First-principles data

crystal & space group & system & functional & total magnetization of the cell [μ_B] & largest local spin magnetic moment μ$_{spin}$ [μ_B] \\
\hline
O$_5$Y$_2$Zr & C2/c & neutral point defect $\mathrm{Va_{Y}}$, 32-atom cell & DFT (PBEsol) & 3 & 0.808 \\